DFT results

formula; symmetry; method; result
CsAcS2; R-3m, #166; r2SCAN+rVV10; "bulk/shear modulus ratio 1.86; longitudinal wave speed c_L 3.60 km/s; v_t 2.02 km/s; Debye velocity 2.24 km/s; θ_D 205 K; minimum lattice contribution to the thermal conductivity 0.40 W m⁻¹ K⁻¹"
ZrMnSn; P63/mmc; r2SCAN; calculated density 7.49 g cm⁻³